Computed values

We ran r2SCAN+rVV10 on FeSn₂ in Fmmm and found that its average DOS within approximately ±0.4 eV of the Fermi level is 0.407 states/eV per atom and its maximum site-projected spin moment is 2.514 Bohr magnetons. When FeSn2 (tetragonal, I4/mcm) is measured, the ordered moment is 1.6 μB (for Fe, neutron diffraction). When Li substituting for Ag (13-fold site) in TiAg2Cu3Al4 in Cm (1 in 6) is calculated with DFT-PBEsol, the average DOS within approximately ±0.4 eV of the Fermi level is 0.504 states/eV per atom. When the neutral As vacancy (V_As) (next to 4 Al and 2 Ga) in Al₆As₄GaP₃ in P1̄ (calculated in a cell of 28 atoms) is calculated with DFT-PBEsol, the average DOS within approximately ±0.4 eV of the Fermi level is 0.248 states/eV per atom. We ran r2SCAN+D3(BJ)+SOC on K substituting for Ba in BaLaTi2O5 in P4/mmm (1 in 4) and found that its average DOS within approximately ±0.4 eV of the Fermi level is 0.347 states/eV per atom. We ran vdW-DF3-opt1 on a neutral Mo-on-Ru antisite in Nb2MoRu in P4/mmm (32-atom cell) and found that its average DOS within approximately ±0.4 eV of the Fermi level is 0.551 states/eV per atom. We ran DFT (LDA) on CuMnSrTe₃ in P2₁/m and found that its average DOS within approximately ±0.4 eV of the Fermi level is 0.483 states/eV per atom, its spin polarisation near the Fermi level is 66.24 % and its maximum site-projected spin moment is 3.960 Bohr magnetons. We ran DFT-r2SCAN on the neutral Sc vacancy (V_Sc) (9-fold site) in AsCo₂Sc₅ in Fmmm (calculated in a cell of 32 atoms) and found that its average DOS within approximately ±0.4 eV of the Fermi level is 0.853 states/eV per atom. When Sc substituting for Y in Y3MnAl3Si2 in P-62m (1 in 9) is calculated with DFT-PBEsol (remark: not the ground state), the average DOS within approximately ±0.4 eV of the Fermi level is 0.513 states/eV per atom, the spin polarisation near the Fermi level is -43.55 %, the net spin magnetic moment per cell is 5.323 Bohr magnetons and the maximum site-projected spin moment is 2.083 Bohr magnetons. We ran HISS on Mg₃ScZr₂ in C2/m and found that its average DOS within approximately ±0.4 eV of the Fermi level is 0.708 states/eV per atom. When Ge on the Ga site (Ge_Ga) in Ga₂Sc₃Zn₇ in C2/m (1-in-6 replacement) is calculated with DFT-r2SCAN, the average DOS within approximately ±0.4 eV of the Fermi level is 0.557 states/eV per atom. When Ba4PtPdBr2 in P2/m is calculated with DFT-PBEsol, the average DOS within approximately ±0.4 eV of the Fermi level is 0.512 states/eV per atom. When RhRu₂Ti₃ in P4/mmm is calculated with vdW-DF-C09, the average DOS within approximately ±0.4 eV of the Fermi level is 0.760 states/eV per atom.